formula  system  theory  S–Si separation averaged over 3 neighbours of the defect's sulfur atom (64-site supercell, single-k-point sampling) [Å]
c-Si  S substitutional adjacent to a Te substitutional, charge state +1, approximately C_3v symmetry  HSE06 at r2SCAN's lattice  2.292